Calculated properties

[PBEsol] CuSbSe (Pmn21), (100) surface, 9.6 Å film: electron work function = 4.65 eV
[PBEsol] (110) SrTl surface (Pm-3m), 14.2 Å thick: electron work function = 3.17 eV
[r²SCAN+SOC] Nb5Mo4 (P-3m1), (0001) surface, 8.3 Å film: electron work function = 3.77 eV
[HISS] La2YNi (Pnma), (001) surface, 9.4 Å film: electron work function = 3.04 eV